[DFT-PBEsol] Cu (space group Fm-3m), [1-10]-oriented step edge on the (110) face, no reconstruction, monolayer-high, from the (5 5 -1) vicinal surface with 8.9 Å wide terraces (remark: the same calculation in r2SCAN+rVV10 missed its lab check): formation energy per step-edge period = 8 meV, ledge energy per unit length = 3.1 meV/Å
[RPBE on rescaled PBEsol geometries] NiSi2, open [11-2] step on the (111) surface, cubic fluorite, unreconstructed, terrace termination: full Si-Ni-Si layer, step height: one layer, vicinal plane: (375), terrace width: 9.5 Å, edge: lowest in PBEsol energy at midpoint μ, least coordinated edge atom: Si (CN 5), Si excess over bulk and terraces: 1 per period (remark: the same calculation in r2SCAN+rVV10 missed its lab check): step formation energy per period at chemical potentials midway between the elemental limits = 1048 meV, ledge energy per unit length at the centre of the chemical potential window set by the pure elements = 156.3 meV/Å, formation energy per step period at the chemical potential of elemental nickel = 1282 meV, formation energy per step period at the chemical potential of elemental silicon = 814 meV
[r²SCAN+rVV10 on rescaled PBEsol geometries] Ir (space group Fm-3m), [001]-oriented step edge on the (110) face, no reconstruction, monolayer-high, from the (430) vicinal surface with 9.5 Å wide terraces (remark: this method missed its lab check; not converged with the slab's thickness or the k-mesh): formation energy per step-edge period = 306 meV, ledge energy per unit length = 79.5 meV/Å
[RPBE on rescaled PBEsol geometries] TiN (space group Fm-3m), open step along [11-2] on the Ti-ended (111) surface, unreconstructed, one layer high, from the vicinal (7 11 9) surface with terraces 13.4 Å wide, second lowest-energy edge termination in PBEsol at midway chemical potentials, whose least coordinated atom is Ti with 2 neighbours, stoichiometric (remark: the same calculation in r2SCAN+rVV10 missed its lab check; the unreconstructed terrace may be unstable against steps): formation energy per step-edge period = 459 meV, ledge energy per unit length = 87.5 meV/Å
[RPBE on rescaled PBEsol geometries] Co (space group P63/mmc), [1-210] step (for a miscut toward (10-10)) on the (10-11) surface, vicinal surface: (40-43), unreconstructed, step height: one layer, terrace width: 17.0 Å, terrace termination: short d12, edge termination: lowest PBEsol energy, min. CN: 8 (Co) (remark: the same calculation in r2SCAN+rVV10 missed its lab check; depends on the convention for the terraces' area, here their perpendicular projection): formation energy per step-edge period = 67 meV, ledge energy per unit length = 26.5 meV/Å
[RPBE on rescaled PBEsol geometries] Rh (space group Fm-3m), [001]-oriented step edge on the (110) face, no reconstruction, monolayer-high, from the (320) vicinal surface with 6.7 Å wide terraces (remark: the same calculation in r2SCAN+rVV10 missed its lab check): formation energy per step-edge period = 235 meV, ledge energy per unit length = 61.1 meV/Å